DFT results

W3Au [Fm-3m, no. 225] by PBEsol → heat of formation 0.55 eV per atom
BaSr3O2I4 [Cm] by MACE-MPA-0 (machine-learned potential) → heat of formation -2.32 eV per atom
GeSiN2 [I-42d] by r2SCAN+SOC → heat of formation -0.19 eV per atom
Mg4TeSe3 [P-43m, no. 215] by PBE → heat of formation -1.14 eV per atom